Calculated properties

Cu4Hg2Ge2Te3S5 [Pm] was studied in SG4, where its computed band gap equals 0.00 eV.
Within MGGAC, Ba$_{6}$Au$_{3}$SbAs$_{2}$ [#71] is found to have a computed band gap of 0.93 eV.
The (001) surface of ScPtAl [#62] (15.0 Å thick film) was studied in r2SCAN+SOC, where its computed band gap equals 0.00 eV.
A film with its surfaces parallel to the (100) planes of ordered In$_{0.25}$Ga$_{0.75}$ (approximately 8 Å in thickness, {110}-oriented in the parent tetragonal frame, tin in place of the outermost gallium) was studied in HISS, where its computed band gap equals 0.00 eV.